DFT results

At the DFT (r2SCAN) level, Na₄SiCN₄ [C2/m, #12] (remark: doubtful: it includes the strain energy of another functional's geometry) shows a mixing energy relative to Na₂CN₂ and Na₂SiN₂ in the C2/m structure of 27.34 meV atom⁻¹.